Simulation summary

Within r2SCAN meta-GGA, an O atom (bonded to 3 In and 1 Zn; 2.84 Å from the defect) at an O vacancy holding one H (charge +1; as H on metal; the missing O was bonded to 2 In and 1 Zn; nearest metals Zn at 1.8 Å, In at 2.1 Å, In at 2.6 Å, In at 3.7 Å and Zn at 3.8 Å) in amorphous indium zinc oxide with an atomic In:Zn ratio of 2:1 (remark: such values missed their lab check; a learned potential made the glass; includes a lasting rearrangement of the glass) is found to have an oxygen-17 quadrupolar coupling C_Q of 1.77 MHz and an EFG tensor asymmetry of 0.49.
Ruthenium replacing germanium in Ge4Se3S (space group P-1, #2) (an ordered alloy, on the 2i site with 1 S + 2 Se neighbours at a mean 2.53 Å) was studied in DD-RSH-CAM (remark: less sure for a partly filled d or f shell; a charge may not be stable), where its trap level Et − Ev (-/0) equals 1.11 eV, its trap depth Ec − Et (-/0) equals 0.30 eV, its trap level Et − Ev (2-/-) equals 1.29 eV and its trap depth Ec − Et (2-/-) equals 0.12 eV.
Within HSE06 ΔSCF on r2SCAN geometries, strontium replacing hafnium next to tantalum replacing hafnium in hafnium zirconate (space group Pc, #7) (polar orthorhombic phase, Hf and Zr in alternate (001) planes, charge -1, atom: Sr with 8 O at 2.26 to 3.08 Å, part of the defect) (remark: such values missed their lab check, which had only other elements) is found to have a Sr 3d XPS chemical shift vs. Sr on the Hf site (q = -2) of 0.23 eV.
N on O's site next to Na on Mg's site in MgO (space group Fm-3m) (charge +1, spin 1/2, about Cs symmetry, nucleus: O with 6 Mg at 2.09 to 2.15 Å, 2.71 Å from the atom with the most spin, mean of 2 alike) was studied in HSE06 hybrid DFT (remark: this charge is never the stable one), where its Fermi contact hyperfine coupling a_iso of ¹⁷O equals -4.16 MHz, its anisotropic ¹⁷O hyperfine coupling constant b (A∥ = a + 2b) equals -4.54 MHz, its Voronoi spin population of the atom equals 0.024 electrons, its s-orbital spin population in the atom's PAW sphere equals 0.001 electrons and its Np↑ − Np↓ in the atom's PAW sphere equals 0.021 electrons.
solid Ca(dme)(C5H5)2 (molecular crystal, space group Fdd2, 2 formula units per primitive cell) was studied in PBE0-D4//rev-vdW-DF2 (remark: the same calculation in rev-vdW-DF2 missed its lab check on differences between like compounds; melting and decomposition are ignored; this method overstates metal-organics' vapor pressures, on average over tenfold), where its log10 of the 25 °C saturation vapor pressure in Pa equals -3.2, its log10 of the 150 °C saturation vapor pressure in Pa equals 2.7, its log10 of the 200 °C saturation vapor pressure in Pa equals 4.1, its log10 of the 250 °C saturation vapor pressure in Pa equals 5.3 and its T_sub(P_vap = 1 Torr) equals 407 K.
Within r2SCAN meta-GGA, Si_Ru in an amorphous Al2O3 stack between Ru(0001) electrodes (in the electrode's outer plane at interface 1, at a site bonded to 1 O + 9 Ru, 10.5×10¹³ per cm²) (remark: one site in one model; not checked against measurements) is found to have a defect formation energy at the electrode's Fermi energy, with chemical potentials taken from Si and hcp Ru of -1.68 eV.
An O atom (bonded to 1 In and 2 Ga; 3.46 Å from the defect) at an O vacancy (charge +2; the missing O was bonded to 1 In and 2 Ga; nearest metals In at 2.0 Å, Ga at 2.3 Å, Ga at 2.5 Å, Ga at 3.5 Å and Ga at 3.7 Å) in amorphous In-Ga-Zn oxide (In:Ga:Zn = 2:3:1) was studied in HSE06 on r2SCAN geometries (remark: such values missed their lab check; a learned potential made the glass; includes a lasting rearrangement of the glass), where its oxygen-17 quadrupolar coupling C_Q equals 4.68 MHz.
Within LAK on r2SCAN geometries, an O atom (bonded to 4 In at 2.01 to 2.55 Å) in amorphous In-Ga-Zn oxide (In:Ga:Zn = 4:1:1) (defect-free, quenched sample 7) (remark: such values missed their lab check; a learned potential made the glass) is found to have an oxygen-17 quadrupolar coupling C_Q of 3.43 MHz.
Within r2SCAN on HSE06 geometries, B on C's site next to Mg on Si's site in 4H-SiC (space group P63mc) (4H polytype, charge -2, spin 1/2, on the quasi-cubic site of C and the quasi-cubic site of Si, about C3v symmetry, nucleus: B with 3 Si at 1.89 to 1.90 Å and 1 Mg at 2.21 Å, part of the defect and with the most spin) (remark: in a test radical the isotropic part was over 25% off the all-electron value) is found to have a ¹¹B isotropic HFCC of 65.1 MHz and a ¹¹B anisotropic hyperfine constant b (A∥ = a + 2b) of 34.5 MHz.
the gas-phase dissociation MnCp(CO)(PF3) → MnCp(CO) + PF3 was studied in r2SCAN-D4//ωB97X-D3(BJ) (remark: not checked against measurements; a ground state's spin is unsure), where its dissociation energy at 0 K equals 1.38 eV.
Sc on Hf's site next to Si on Hf's site in HfO2 (space group Pca21) (charge 0, spin 1/2, about C1 symmetry, nucleus: Hf with 7 O at 2.03 to 2.29 Å, 4.77 Å from the atom with the most spin) was studied in DD-PBE0 on HSE06 geometries (remark: a lower, rearranged state exists; the electron may be partly the host's own; the isotropic part lacks core polarization), where its isotropic hyperfine coupling constant of ¹⁷⁷Hf equals 1.89 MHz and its axial part (A∥ − A_iso)/2 of the ¹⁷⁷Hf hyperfine tensor equals 0.33 MHz.
Brittle cleavage along a (111) sheet of Ga solutes occupying Si lattice sites in cobalt disilicide (space group Fm-3m, #225) (fluorite-type structure, 2.05 Ga per nm² or 1 per 4 primitive cells of the plane, neutral cell, cut between atomic planes 1.53 Å apart, with Si outermost on both sides) was studied in r2SCAN+rVV10 on r2SCAN geometries (remark: not checked against measurements), where its change in rigid work of separation per Ga atom relative to the pure crystal equals -0.40 eV, its maximum traction under rigid separation (estimated at the r2SCAN peak-traction opening) equals 29.8 GPa and its relative change in cohesive strength vs. the pure crystal (estimated at the r2SCAN peak-stress separation) equals -6.5 %.
Within r2SCAN meta-GGA, the F-43m phase of BAs with C-for-As substitution at 6.25% of the As positions (doping level 2.3×10²¹ cm⁻³) (periodic array of neutral dopants, at the undoped r2SCAN lattice, site symmetry -43m) (remark: not checked against measurements) is found to have a ⟨dNN⟩ around C of 1.729 Å, a C off-center displacement of 0.00 Å and an average nearest-neighbor distance of the replaced atom in the undoped crystal of 2.072 Å.
Within HSE06 hybrid DFT, scandium replacing gallium next to a nitrogen vacancy in hexagonal gallium mononitride (charge -1, spin 1, about Cs symmetry, nucleus: N with 4 Ga at 1.94 to 2.00 Å, 3.14 Å from the atom with the most spin) (remark: the ground state is unsure) is found to have a Np↑ − Np↓ in the atom's PAW sphere of 0.049 electrons.
Within r2SCAN-D4//ωB97X-D3(BJ), gaseous Rh(CH3C(O)O)F5 (remark: the doublet is spin-contaminated, so the true gap may be twice this) is found to have a relative energy of the doublet state with respect to the quartet of 31.9 kJ/mol.
the reaction Al(acac)I* → AlI* + acac* on Al-terminated Ni2Al3(10-11) (acac: acetylacetonate) was studied in harmonic transition-state theory on rev-vdW-DF2 (remark: this method missed its lab check on barriers), where its base-10 logarithm of the forward reaction rate constant in s⁻¹ at 200 °C equals 2.8, its base-10 logarithm of the forward reaction rate constant in s⁻¹ at 300 °C equals 4.7, its base-10 logarithm of the forward reaction rate constant in s⁻¹ at 400 °C equals 6.1 and its log10 kb (s⁻¹ per site, unit coverages) at 300 °C equals 5.5.